formula	space group	method	result
RbMg4Sb3	P4/mmm	r²SCAN+rVV10	nearest-neighbour Mg–Sb distance 2.81 Å; nearest-neighbour Rb–Sb distance 3.99 Å
Cs2Pt3PaO12	R-3m	DFT-r2SCAN	nearest-neighbour Pt–O distance 1.95 Å; nearest-neighbour Pa–O distance 2.13 Å; nearest-neighbour Cs–O distance 3.12 Å
C10H9I3N2	P-1	r²SCAN+rVV10	nearest-neighbour C–H distance 1.08 Å; nearest-neighbour H–N distance 1.10 Å; nearest-neighbour C–N distance 1.34 Å; closest C–C contact distance 1.38 Å; closest I–I contact distance 2.95 Å
triclinic RbPH₂Cl₈	P1̄, triclinic	r²SCAN+rVV10	nearest-neighbour H–Cl distance 1.30 Å; nearest-neighbour P–Cl distance 2.14 Å; nearest-neighbour Rb–Cl distance 3.42 Å